DFT results

compound, space group, case, theory, remark, result
rock-salt YSe, -, -, PBE, -, "near-Fermi-level density of states (DOS, window half-width ≈ 0.4 eV) 0.523 states/eV per atom"
Ba2FeTaO6, P4/mmm, -, r2SCAN, "doubtful: the average over energy may be far from the value at the Fermi level itself, and can even change the other way", "near-Fermi-level density of states (DOS, window half-width ≈ 0.4 eV) 0.105 states/eV per atom; spin polarization near the Fermi level -51.75 %"
BiSnMn6, P-6m2, "neutral Mn vacancy (10-fold site), supercell size: 24 atoms", AM05, -, "near-Fermi-level density of states (DOS, window half-width ≈ 0.4 eV) 1.105 states/eV per atom; spin polarization near the Fermi level 15.84 %; net spin magnetic moment per cell 32.93 Bohr magnetons; maximum site-projected spin moment 2.719 Bohr magnetons"
VBiC2, P3m1, "substitutional Zr impurity at the vanadium site (5-fold site), doped with 25% zirconium", LDA, -, "near-Fermi-level density of states (DOS, window half-width ≈ 0.4 eV) 0.395 states/eV per atom; net spin magnetic moment per cell 0.000 Bohr magnetons; maximum site-projected spin moment 0.000 Bohr magnetons"
Nb3Ag, P2/m, "neutral Ag vacancy, 32-atom cell", r²SCAN+D3(BJ), -, "near-Fermi-level density of states (DOS, window half-width ≈ 0.4 eV) 0.830 states/eV per atom"
Si2CGe, P-4m2, -, PBE+D3(BJ), -, "near-Fermi-level density of states (DOS, window half-width ≈ 0.4 eV) 0.196 states/eV per atom"
Bi3Pt2Sb, R-3, "substitutional Cd impurity at the Sb site, on 1 of 4 sublattice sites", r2SCAN, -, "near-Fermi-level density of states (DOS, window half-width ≈ 0.4 eV) 0.384 states/eV per atom"
Co3PtPd2O6, C2/m, -, r2SCAN, -, "near-Fermi-level density of states (DOS, window half-width ≈ 0.4 eV) 0.166 states/eV per atom"